DFT results

Within SevenNet-0 (machine-learned potential), rhombohedral Sn2Zn3O5 [#160] is found to have a formation enthalpy of -1.23 eV per atom.

orthorhombic GeSb2SeTe3 [#44] was studied in PET-OMAD-S (machine-learned potential), where its formation enthalpy equals -0.05 eV per atom.